Simulation summary

## amorphous SiO2 with 4.1 OH per nm², carrying the product of O-H* + Ru(EtCp)(dmpd) → O-Ru(EtCp)* + Hdmpd, H2 adsorbed, slab cell with a surface area of 1.45 nm²
r2SCAN+rVV10 results
remark: one patch of a glass that a learned potential made; the precursor's own reaction is doubtful; the slab has a lower form
nearest-neighbor distance from the molecule's H to surface Ru: 1.74 angstrom
relative lengthening of the adsorbate's most stretched H-H bond on adsorption: 15 %
net Bader charge of the adsorbed molecule: -0.03 e

## surface reaction SiFI<sub>2</sub>_ads → SiFI_ads + I_ads on NiSi(111), Ni/Si termination
r2SCAN+rVV10//rev-vdW-DF2 results
remark: the same calculation in rev-vdW-DF2 missed its lab check
barrier height from the adsorbed reactant to the transition state: 0.08 eV

## perfect crystal of bcc Mo, minimal cell that admits no slip, under tension along the (114) plane normal at 0 K, no transverse strain or shear, positive stress means tension
GGA-PBEsol results
tensile stress at 0% strain: -0.2 GPa
tensile stress at 3% strain: 12.6 GPa
tensile stress at 6% strain: 22.7 GPa
tensile stress at 9% strain: 30.3 GPa
tensile stress at 12% strain: 35.9 GPa
tensile stress at 15% strain: 39.5 GPa

## electron-attachment-induced cleavage of vapor-phase IrCl2Br into neutral IrClBr and the atomic chlorine anion
PBE0-D3(BJ)//ωB97X-D3(BJ) results
remark: not checked against measurements
thermodynamic threshold (T = 0 K): -0.89 eV

## reaction Ru(C6H6)(tmm)(g) + 10/3 HCHO(g) → Ru(s) + 5 C2H2(g) + 10/3 CO(g) + 13/3 H2(g), tmm: trimethylenemethane
CCSD(T) with measured sublimation enthalpies results
Δ<sub>r</sub>H(298 K): 8.91 eV

## single Rh adatom on a pseudomorphic monolayer Rh film on Ir(111)
RPBE results
remark: not checked against measurements; functionals disagree on its spin; the added element's arrangement is assumed
hopping barrier along the easiest diffusion direction: 0.135 eV

## (0001) surface of β-Si<sub>3</sub>N<sub>4</sub> bearing 6.0 NH<sub>2</sub> and 6.0 NH per square nanometer, band of the wag of CH2 bonded to C and N (mixed with the umbrella of CH3 bonded to C; 2 modes per cell) at the reacting site after the step N-H* + Hf(NEtMe)4 → N-Hf(NEtMe)3* + HNEtMe, A<sub>cell</sub> = 1.5 nm²
r2SCAN+rVV10 results
remark: the product may have lower forms
contrib. of named motion to band: 48 %

## regular Si-Si bond with added NH near the interface of Si4O5N2 on Si(001), 1.0 Å from interface 1 on the Si side
HISS results
remark: one site in one model; a lower structure may be missing; not checked against measurements
passivation reaction energy (negative if exothermic) exchanging atoms with N2 molecules and H2 molecules (Fermi level at mid-gap of Si): -2.08 eV
passivation reaction energy (negative if exothermic) from NH3, releasing H2 (Fermi level at mid-gap of Si): -0.85 eV

## InGaZnO4 [P2/m], Se on O's site, Ga and Zn ordered in rows, charge +4, on the O site with 1 Ga at 1.94 Å and 3 In at 2.21 to 2.23 Å, atom: Se with 2 O at 1.78 to 1.85 Å, 3 In at 2.52 to 3.09 Å, 1 Ga at 2.77 Å and 1 Zn at 2.83 Å, part of the defect
HSE06 ΔSCF on r2SCAN geometries results
remark: such values missed their lab check, which had only other elements
Se 3d core-level shift with respect to Se_O in the 0 charge state: 4.91 eV

## HfB12 [Fm-3m]
rev-vdW-DF2 results
remark: not checked against measurements
ΔH<sub>f</sub>(298 K), harmonic approximation: -0.201 eV atom⁻¹

## interstitial O in a stack with an a-HfO<sub>2</sub> dielectric, TiN(001) top and bottom electrodes and 5.2 extra O per nm², 9.4 Å from the electrode surface plane at interface 2, inside amorphous HfO<sub>2</sub>, 8.6×10¹³ cm⁻²
HSE06 hybrid DFT results
remark: one site in one model
equilibrium defect charge state at the electrode's Fermi level: -2 e
Bader charge transfer from defect to electrode, in electrons gained by the electrode: -0.64
shortest bond length of the O atom, to Hf: 2.12 angstrom
net atomic charge of O from Bader analysis: -1.36 e

## gaseous CF3OO⁻, singlet, anion of: trifluoromethylperoxyl radical
ωB97X-D3(BJ) results
zero point energy (ZPE): 0.524 eV
lowest harmonic vibrational frequency: 143 cm^-1
highest harmonic vibrational frequency: 1369 cm^-1